1. Pt4Cu5 (space group I4/mmm): vdW-DF-C09 density of states within about 0.4 eV of the Fermi level 0.763 states/eV per atom
2. VNi<sub>3</sub>Se<sub>4</sub> (space group P-43m): HSE12 density of states within about 0.4 eV of the Fermi level 0.659 states/eV per atom
3. NbMoPt<sub>2</sub>Al<sub>4</sub> (space group Pmm2), neutral platinum monovacancy (next to 6 Al, 2 Mo, 2 Nb and 2 Pt), simulation box of 32 atoms: r²SCAN+SOC density of states within about 0.4 eV of the Fermi level 0.510 states/eV per atom
4. La<sub>2</sub>RuPt<sub>3</sub>P<sub>4</sub> (space group P-4m2), scandium replacing lanthanum, sublattice concentration 1/8: rMS-RPBEl density of states within about 0.4 eV of the Fermi level 0.430 states/eV per atom
5. CaCu2Zn9 (space group P6/mmm): r²SCAN-L density of states within about 0.4 eV of the Fermi level 0.255 states/eV per atom
6. MgFeCr<sub>3</sub>AlO<sub>8</sub> (space group R3m), neutral chromium monovacancy, simulation box of 28 atoms: TM (remark: not the ground state) density of states within about 0.4 eV of the Fermi level 0.302 states/eV per atom, spin polarisation near the Fermi level 2.91 %, net spin moment of the cell 23.7 μB, largest spin moment on one atom 3.929 μB
7. AgAl<sub>6</sub> (space group I4/mmm): PBEsol density of states within about 0.4 eV of the Fermi level 0.334 states/eV per atom
8. Ti<sub>2</sub>In (space group I4/mmm): AM05 density of states within about 0.4 eV of the Fermi level 1.006 states/eV per atom
9. V<sub>4</sub>N<sub>5</sub> (space group I4/m): r2SCAN density of states within about 0.4 eV of the Fermi level 0.552 states/eV per atom
10. Ti<sub>2</sub>NiZn<sub>5</sub> (space group I4/mmm): PBEsol density of states within about 0.4 eV of the Fermi level 0.638 states/eV per atom
11. AuNi2CoN (space group P4/mmm, no. 123), tin atom occupying a cobalt lattice site (Sn_Co), substitution level 1/6: r2SCAN density of states within about 0.4 eV of the Fermi level 0.640 states/eV per atom, spin polarisation near the Fermi level -33.63 %, net spin moment of the cell 9.292 μB, largest spin moment on one atom 1.770 μB
12. Au2Ga2Sb (space group P63/mmc), neutral Sb vacancy, 30-atom cell: r2SCAN density of states within about 0.4 eV of the Fermi level 0.338 states/eV per atom
13. CaFe<sub>2</sub>Al<sub>3</sub> (space group Cmcm), neutral nitrogen in an interstitial position, simulation box of 24 atoms: WC density of states within about 0.4 eV of the Fermi level 0.611 states/eV per atom, spin polarisation near the Fermi level -22.83 %, net spin moment of the cell 10.19 μB, largest spin moment on one atom 1.402 μB
14. AgAl (space group C2/m): PBEsol density of states within about 0.4 eV of the Fermi level 0.261 states/eV per atom
15. Ti<sub>2</sub>ZnSn (space group P4/mmm), neutral titanium monovacancy, simulation box of 32 atoms: HSE06 density of states within about 0.4 eV of the Fermi level 0.535 states/eV per atom
16. La<sub>5</sub>Cu<sub>4</sub>P<sub>4</sub>O<sub>4</sub>Cl<sub>2</sub> (space group I4/mmm): HISS density of states within about 0.4 eV of the Fermi level 0.138 states/eV per atom